Compound; Space group; Theory; Result; expt.
tetragonal barium gold germanide (BaAu₂Ge); I4̄2d, no. 122; r²SCAN+rVV10; "ρ_calc 9.09 g/cm^3; E_compound − E_competing phases 263 meV per atom; cohesive energy of the solid 3.85 eV per atom; DOS at the Fermi level 0.16 per eV per atom"; -
As2O5; C2/c; r²SCAN+rVV10; "ρ_calc 5.06 g/cm^3; E_compound − E_competing phases 68 meV per atom; cohesive energy of the solid 4.10 eV per atom"; "As2O5 (P212121): cohesive energy 4.32 eV per atom; As2O5 (phase not stated): density 4.32 g/cm³ (amorphous powder)"